| compound | system | theory | SiHF₂ height at 14.8 fs relative to its initial position [Å] | SiHF₂ height at 29.8 fs relative to its initial position [Å] | SiHF₂ height at 47.8 fs relative to its initial position [Å] | SiHF₂ height at 70.3 fs relative to its initial position [Å] | SiHF₂ height at 103.3 fs relative to its initial position [Å] |
|---|---|---|---|---|---|---|---|
| (110)-oriented Si slab with one Si-H bond per top atom, to which 1.6 HF per nm² is then added | recoil ejection of SiHF2 from the surface, COM kick to SiHF₂ along the outward normal, E_recoil = 4.869 eV, 1 Si-Si bond to slab, group's Si at depth 0.91 Å from topmost atom, A_cell = 1.25 nm², T = 0 K, one run | r2SCAN molecular dynamics | 0.540 | 1.02 | 1.52 | 2.01 | 2.51 |